DFT results

When a (11-20) film of SrCu intermetallic (approximately 8 Å thick) is calculated with PBEsol, the lattice constant a is 7.374 Å, the lattice constant b is 8.013 Å, the mean distance to the nearest neighbour is 2.722 Å and the height between the outermost atoms is 6.290 Å.

We ran r2SCAN on Sn_{Sb} (site 5 of 6) in indium gallium aluminum antimonide In₃Ga₂AlSb₆ (Pmm2, No. 25) (1/12 substitution) and found that its lattice constant a is 4.488 Å, its lattice constant b is 4.440 Å, its lattice constant c is 19.30 Å, its mean distance from the doped site to its 4 nearest neighbours is 2.743 Å and its change in volume per atom is 0.045 %.

We ran r2SCAN on Ca₂Pd₃Ag intermetallic (P6₃/mmc, No. 194) and found that its lattice constant a is 5.539 Å and its lattice constant c is 8.835 Å.

We ran r2SCAN on Si_{As} (site 3 of 4) in hafnium zirconium nickel arsenide Hf₂Zr₂Ni₃As₈ (P4̄m2, No. 115) (12.5% Si-doped) and found that its lattice constant a is 3.814 Å, its lattice constant c is 17.31 Å, its mean distance from the doped site to its 2 nearest neighbours is 2.198 Å and its change in volume per atom is -0.508 %.

When Sb_{P} (site 2 of 2) in MgCu₂P₂O₈ (P1, No. 1) (1/8 substitution) is calculated with PBEsol, the lattice constant a is 4.913 Å, the lattice constant b is 5.348 Å, the lattice constant c is 6.354 Å, the mean distance from the doped site to its 4 nearest neighbours is 1.891 Å and the change in volume per atom is 2.596 %.

When InAsS2Se2 (C2) is calculated with r2SCAN, the lattice constant a is 8.392 Å, the lattice constant b is 9.552 Å, the lattice constant c is 5.861 Å, the density is 4.037 g/cm³, the mean distance to the nearest neighbour is 2.285 Å and the mean distance from As to its 4 nearest neighbours is 2.255 Å.

We ran r2SCAN on Pb_{Pt} in Y₈Pt₃PSe₄ (R3̄m, No. 166) (1/6 substitution) and found that its lattice constant a is 8.118 Å, its lattice constant c is 20.82 Å, its mean distance from the doped site to its 6 nearest neighbours is 2.991 Å and its change in volume per atom is 1.680 %.

We ran r2SCAN on the tungsten nickel boride W₂NiB₂ (Immm, No. 71) and found that its lattice constant a is 3.190 Å, its lattice constant b is 4.542 Å and its lattice constant c is 7.061 Å.